Q: What does r2SCAN+rVV10 give for an F atom (bonded to Mo; accepting an H bond from N, accepting an H bond from O; one of 4 alike) of intact adsorbed MoF6 on aminated monoclinic HfO2(001) with 3.8 × 10¹⁴ cm⁻² bridging NH2 and 3.8 × 10¹⁴ cm⁻² bridging OH (adsorbed at a surface density of 0.95 × 10¹⁴ per cm²) (remark: the surface is metastable, as it has a lower form; at best metastable, as a reacted form is lower)?
A: The bond distance R(F–Mo) is 1.92 Å, the H···acceptor distance of the hydrogen bond accepted from O is 1.75 Å, the H···acceptor distance of the hydrogen bond accepted from N is 1.94 Å and the Δz above the uppermost heavy atom of the adsorbate-free surface is 1.7 Å.

Q: What does rev-vdW-DF2 give for CH3CH2I* → CH2CH2I* + H* on Ru(0001) at a precoverage of 1.3 COD per nm² (1.59 nm² cell, cod: 1,5-cyclooctadiene) (remark: this method missed its lab check on clean surfaces' barriers; the saddle is mainly another motion than the bond's breaking; a reactant or product has no intact minimum; the clean surface's cell may differ in width; the clean surface's value is doubtful; further bonds break past the saddle)?
A: The change in apparent activation energy relative to the clean surface, both measured from the gas phase is 0.20 eV.

Q: What does transition-state theory with Eckart tunneling on r2SCAN-D4//ωB97X-D3(BJ) give for the gas-phase formation of Sn(CH3)I3 and CH4 from Sn(CH3)2I2 and HI by protonolysis (remark: the same calculation in ωB97M-V missed its lab check on rates)?
A: The log₁₀ of the second-order rate constant (cm³ molecule⁻¹ s⁻¹) in the infinite-pressure limit at 100 °C is -27.0, the log₁₀ of the second-order rate constant (cm³ molecule⁻¹ s⁻¹) in the infinite-pressure limit at 200 °C is -24.3, the log₁₀ of the second-order rate constant (cm³ molecule⁻¹ s⁻¹) in the infinite-pressure limit at 300 °C is -22.4 and the log₁₀ of the second-order rate constant (cm³ molecule⁻¹ s⁻¹) in the infinite-pressure limit at 400 °C is -21.1.

Task: estimate the r2SCAN result for an O atom (bonded to 2 Ga and 1 Zn; 2.72 Å from the defect) at interstitial H (charge +1; as a hydroxyl; nearest metals Zn at 2.4 Å, Ga at 2.4 Å, In at 2.6 Å, In at 2.6 Å and In at 2.7 Å) in In-Ga-Zn oxide (amorphous, 1:2:1 metal atomic ratio) (remark: not checked against measurements; a learned potential made the glass; without the cell's charged background, about 0.2 eV higher per unit of positive charge; with the core hole its sign may differ).
Answer: initial-state ΔBE(O 1s) vs. the O mean in the defect-free film 0.28 eV and O 1s binding energy shift in the initial-state approximation, relative to the same atom without the defect 0.41 eV

Task: estimate the HSE06 result for P vacancy point defect near the junction of InP(001) and In0.5Ga0.5As lattice-coherent with it in the plane (2.3 Å into the InP from interface 1, site bonded to 4 In) (remark: one site in one model; one charge is only metastable; this method missed its lab check; includes rebonding).
Answer: vertical trap level above E_V of In0.5Ga0.5As, charge state +2 → +1 0.24 eV, lattice relaxation energy following the vertical +2 → +1 transition 0.72 eV and mass-weighted displacement ΔQ between charge states +2 and +1 11.9 amu^½ Å

Task: estimate the r2SCAN result for an O atom (bonded to 3 Ga; 3.14 Å from the defect) at an O vacancy holding one H (charge +1; as H on metal; the missing O was bonded to 3 Ga; nearest metals Ga at 2.0 Å, Ga at 2.0 Å, Ga at 2.2 Å, Ga at 3.1 Å and Ga at 3.3 Å) in Ga2O3 in the amorphous state (remark: such values missed their lab check; a learned potential made the glass; the sign means little, as η is near 1).
Answer: ¹⁷O quadrupole coupling constant (C_Q) -4.72 MHz and η (EFG) 0.99

Q: What does r2SCAN give for zirconium(IV) oxide (ZrO2) in Pca21, orthorhombic (polar orthorhombic structure with a > c > b, pulled along [100], all other stress components relaxed to zero)?
A: The interatomic distance of the most elongated Zr-O neighbor pair at 5.3% strain in tension is 2.516 Å, the interatomic distance of the most elongated Zr-O neighbor pair at 5.6% strain in tension is 2.555 Å, the interatomic distance of the most elongated Zr-O neighbor pair at 6.2% strain in tension is 3.108 Å and the interatomic distance of the most elongated Zr-O neighbor pair at 7.5% strain in tension is 3.178 Å.

Q: What does rev-vdW-DF2 give for the band of the O-H stretch of weakly hydrogen-bonded OH bonded to Si (the lower in wavenumber of 2 such; one mode per cell) at the reacting site before the step O-H* + Hf(MeCp)2Me(OMe) → O-Hf(MeCp)Me(OMe)* + MeCpH on α-cristobalite SiO2(101) slab bearing 4.9 single silanols (≡Si-OH) per square nanometer of surface (1.6 nm² surface cell)?
A: The mean internuclear distance r of the bonds taking part in the stretch is 0.981 Å.

Task: estimate the r2SCAN+rVV10 result for a C atom (bonded to 2 H and 2 C) of intact adsorbed Si(nPr)(OMe)3 on adsorbate-free Mo(110) (adsorbed at a surface density of 0.65 × 10¹⁴ per cm²) (remark: at best metastable, as a reacted form is lower).
Answer: bond distance R(C–H) 1.09 Å, shortest C–C bond 1.52 Å, maximum C–C bond length 1.54 Å and Δz above the uppermost heavy atom of the adsorbate-free surface 5.4 Å

Task: estimate the HSE06 result for the V_O-V_O complex in zirconium(IV) silicate (ZrSiO4) in I41/amd, tetragonal (charge -3, spin 1/2, about C1 symmetry, nucleus: Si with 4 O at 1.59 to 1.64 Å, 3.21 Å from the atom with the most spin) (remark: the isotropic part lacks core polarization).
Answer: smallest-magnitude principal value of the ²⁹Si hyperfine tensor -16.9 MHz, intermediate-magnitude principal value of the ²⁹Si hyperfine tensor -17.2 MHz and largest-magnitude principal value of the ²⁹Si hyperfine tensor -20.6 MHz

Task: estimate the PBEsol ΔSCF on HSE06 geometries result for a Ga atom (bonded to 4 O at 1.93 to 2.12 Å; 1.5 Å from the defect's centre; 1.8 Å into the amorphous InGaZnO4 from the interface) at an O vacancy (charge 0; 0.9 Å into the amorphous InGaZnO4 from the interface) in a stack of amorphous HfO2 on amorphous InGaZnO4 (remark: atoms' shifts narrowly missed their lab check; one small model of the interface).
Answer: ΔBE(Ga 2p) vs. the interior mean of defect-free amorphous InGaZnO4 -0.50 eV, initial-state contribution to the Ga 2p core-level shift relative to the mean line position inside defect-free amorphous InGaZnO4 0.22 eV and ΔBE(Ga 2p), final-state component, w.r.t. avg. BE inside defect-free a-InGaZnO4 -0.72 eV

Q: What does HSE06 give for monoclinic P21/c HfO2 co-doped with Al (9.38%) and V (9.38%) on the cation sublattice (fully relaxed, single Hf26Al3V3O64 SQS) (remark: not checked against measurements)?
A: The direction-averaged optical permittivity is 4.37.

Q: What does TASK on r2SCAN geometries give for AlAs (space group F-43m) doped with 3.4×10²⁰ cm⁻³ S occupying 1.56% of the As sublattice (periodic charge-neutral doping, pristine r2SCAN lattice constants, SOC not included) (remark: the same calculation in HSE06 missed its lab check)?
A: The Fermi energy measured from the top of the valence band is 2.648 eV, the electron conductivity effective mass is 0.361 m_0 and the Drude plasma frequency is 1.14 eV.

Task: estimate the r2SCAN result for Mo diffusion along the coincidence interface of Ru(0001) with Ti-terminated TiN(111) (matched at 16:13 surface cells, rotated by 13.9°, TiN strained by 0.3% and 0.3%) (remark: this method missed its lab check; an idealized interface).
Answer: E_seg relative to the most stable bulk Ru site (negative = bound) -0.11 eV

Q: What does optB88-vdW//rev-vdW-DF2 give for Ni(PF3)4(g) → Ni(s) + 4 PF3(g) (remark: this method missed its lab check, putting depositions too far uphill)?
A: The ΔG_rxn (200 °C, each gas at 1 bar) is -0.67 eV, the ΔG_rxn (300 °C, each gas at 1 bar) is -1.15 eV and the ΔG_rxn (400 °C, each gas at 1 bar) is -1.62 eV.

Task: estimate the r2SCAN+rVV10 result for an isolated Pb adatom on W(110).
Answer: closest W separation at the diffusion saddle point (lowest-barrier hop) 2.86 Å, vertical distance above the clean surface's outermost atom at the saddle of the minimum-barrier hop 2.48 Å, q_Bader at the saddle point of the easiest hop 0.14 e and absolute Hirshfeld spin moment of the adatom at the saddle point of the easiest hop 0.00 μB

Q: What does HSE06 give for an O vacancy with 2 N in place of 2 O beside it near the interface of amorphous HfO2 on amorphous In2O3 (1.0 Å into the a-HfO2 from interface 1) (remark: one site in one model; involves a charge at which two N have bonded as N2 or its anion; the defect moves or rebonds away from this site; its depth differs with its charge)?
A: The spin-only total magnetic moment of the supercell, charge state +5 is 1 μB and the Hirshfeld spin on the main spin-bearing atom, N, q = +5 is 0.42 μB.

Q: What does LAK on r2SCAN geometries give for AlSb (space group F-43m) doped with 5.4×10²⁰ cm⁻³ Mg occupying 3.12% of the Al sublattice (periodic dopant array, charge state q = 0, cell fixed to the undoped r2SCAN+rVV10 lattice, no SOC) (remark: the same calculation in HSE06 missed its lab check)?
A: The optical effective mass of the valence-band holes is 0.438 m_0 and the Drude plasma frequency is 1.30 eV.

Task: estimate the ωB97M-V//ωB97X-D3(BJ) result for the gas-phase dissociation HfCl4(NCMe)⁻ (rearranged) → HfCl4⁻ + MeCN (NCMe: acetonitrile) (remark: not checked against measurements; the ion may have a lower form).
Answer: dissociation energy at 0 K 0.86 eV

Q: What does r2SCAN+rVV10 give for MoCl5 adsorbed on Ge(100)-(2×1), with one H on each dimer atom (coverage 0.78 per nm², intact) (remark: not checked against measurements; the gap nearly closes, so it's sensitive to the cell and method)?
A: The adsorption energy, defined as E(adsorbate/surface) − E(surface) − E(free adsorbate) is -0.92 eV.

Q: What does optB86b-vdW give for an antiparallel bilayer of MgBr2 on ZrSe2 in AbC AcB stacking (sites lettered from the bottom, anions in capitals, strained to a common lattice) (remark: not checked against measurements)?
A: The VBM relative to the vacuum level above is -5.622 eV and the E_CBM − E_vac (top side) is -5.142 eV.

Q: What does DD-RSH-CAM give for the Re_B defect in c-boron monoarsenide?
A: The only thermodynamically stable charge state is 0.00 e.

Q: What does r2SCAN give for Au on Si's site next to interstitial Na in diamond cubic Si in Fd-3m (in its lowest form at each charge)?
A: The lowest principal value of the elastic dipole tensor for q = -1, E_F = E_VBM (positive = expansive) is 5.0 eV, the middle principal elastic dipole moment at charge -1, Fermi level at VBM (sign convention: positive expands the crystal) is 12.6 eV and the largest principal value of the elastic dipole tensor in charge state -1 with the Fermi level at the VBM (positive for lattice expansion) is 13.8 eV.

Q: What does r2SCAN ΔSCF on r2SCAN+rVV10 geometries give for an N atom (bonded to 2 C and Hf, and to Ni of the surface) of intact adsorbed Hf(NEtMe)4 on bare Pnma-NiSi(010) (shortest cell edge along b) (adsorbed at a surface density of 0.44 × 10¹⁴ per cm²) (remark: not checked against measurements; the thin slab distorts; the surface is metastable, as it has a lower form)?
A: The core-level N 1s binding-energy shift (relative to N bonded to 2 C and Hf in gaseous Hf(NEtMe)4, after adding the adsorbate-free surface's work function) is 0.72 eV, the initial-state part of the N 1s shift (relative to N bonded to 2 C and Hf in gaseous Hf(NEtMe)4, after adding the adsorbate-free surface's work function) is 2.84 eV and the final-state (screening) part of the N 1s shift (relative to N bonded to 2 C and Hf in gaseous Hf(NEtMe)4, after adding the adsorbate-free surface's work function) is -2.12 eV.